Rb4ZnCdGeSn (space group Cm), Cm-ordered, unlike-pair fraction 50% by B1WC → calculated band gap 1.0 eV
Na4CdAs2 (space group R-3m), +1.2% biaxial strain in the (0001) plane by evGW0@r2SCAN → calculated band gap 1.4 eV
Ti3Ni4 (space group I4/mmm) by HSE12s → calculated band gap 0.0 eV
C8H12N4 (space group P-1) by DD-r2SCANH → calculated band gap 7.4 eV
C10H14O4Pt (space group P-1), at a pressure of 4 GPa by HSE06+D3(BJ) → calculated band gap 3.4 eV
Fe6CN2 (space group P-31m), at a pressure of 20 GPa by PBEsol+DMFT → calculated band gap 0.0 eV
FeP3O7 (space group C222_1) by HSE12 (remark: not the ground state; doubtful) → calculated band gap 0.0 eV
Sn2Te (space group Cmcm) by HSE03 → calculated band gap 0.0 eV
CClN (space group Pmmn) by DD-r2SCANH → calculated band gap 9.9 eV
BaCa3O4 (space group Cmmm), at a pressure of 6 GPa by r2SCAN-L → calculated band gap 2.8 eV
V3B2 (space group P4/mbm), -0.8% (001) biaxial strain by HSE06 → calculated band gap 0.0 eV [observed: unstrained V3B2 (P4/mbm): band gap 0 eV (metallic, no gap)]
TiV2Cu (space group P4mm), cell parameters taken from TiNb2Cu by r²SCAN → calculated band gap 0.0 eV
SbAl4PAs4 (space group Imm2), at a pressure of 4 GPa by HSE06 → calculated band gap 0.0 eV
KBiHf2O6 (space group Amm2) by r²SCAN → calculated band gap 4.1 eV
AgRu (space group Pm-3m) by vdW-DF2 → calculated band gap 0.0 eV
PdRh3Ni4As2P2 (space group Amm2) by HSE12 → calculated band gap 0.0 eV